When CdIrF6 [R-3] is calculated with r²SCAN (remark: doubtful: two programs disagree under PBEsol), the mean distance to the nearest neighbour is 1.979 Å, the lattice constant a is 5.143 Å, the lattice constant c is 14.63 Å and the mean distance from the Ir site to its 6 nearest neighbours is 1.943 Å. We ran PBEsol on cubic Mg2LuAg [F-43m, no. 216] (on the lattice of Mg2LaAg) and found that its mean distance to the nearest neighbour is 3.130 Å and its mean distance from the Lu site to its 8 nearest neighbours is 3.130 Å. When cubic Sr6ZrO8 [Fm-3m, no. 225] (+4.5% uniaxial strain along [111], other dimensions held) is calculated with r²SCAN, the mean distance to the nearest neighbour is 2.375 Å, the shortest distance from Sr to its first shell of neighbours is 2.559 Å and the longest distance from Sr to its first shell of neighbours is 2.634 Å. When orthorhombic magnesium sulfate [Pmn21, no. 31] (on the lattice of CdSO4) is calculated with r²SCAN, the mean distance to the nearest neighbour is 1.589 Å and the mean distance from the Mg site to its 6 nearest neighbours is 2.223 Å. We ran r²SCAN on monoclinic Cu2ZnIn2Se5 [Cm, no. 8] (on the lattice of Cu2CdIn2Se5) and found that its mean distance to the nearest neighbour is 2.495 Å and its mean distance from the Zn site to its 4 nearest neighbours is 2.516 Å. We ran HSE06 on tetragonal CdZn4O5 [I4/mmm, no. 139] (on the lattice of MgZn4O5) and found that its mean distance to the nearest neighbour is 2.057 Å and its mean distance from the Cd site to its 6 nearest neighbours is 2.181 Å. When monoclinic Ba2PbSnSe3S [Pm, no. 6] (+2% uniaxial strain along [001], other dimensions held) is calculated with PBEsol, the mean distance to the nearest neighbour is 2.972 Å and the shortest distance from Se to its first shell of neighbours is 2.836 Å. We ran r²SCAN on cubic TiRuNiAl [F-43m, no. 216] (on the lattice of TiFeNiAl) and found that its mean distance to the nearest neighbour is 2.528 Å and its mean distance from the Ru site to its 8 nearest neighbours is 2.528 Å.